Calculated properties

Calculations on the recoil ejection of CH3 from the surface of α-cristobalite SiO2(101) with 4.9 OCH3 per nm² (individual trajectory after a 6.186 eV surface-normal kick toward the vacuum on CH$_3$ as a whole, linked to the slab by 1 C–O bond, its C located 1.02 Å below the uppermost atom, 1.63 nm² cell at 0 K) with r2SCAN molecular dynamics yield an instantaneous restoring force experienced by the CH$_3$ moiety at time 157.25 fs of -0.14 eV/Å and an instantaneous restoring force experienced by the CH$_3$ moiety at time 196.25 fs of -0.02 eV/Å.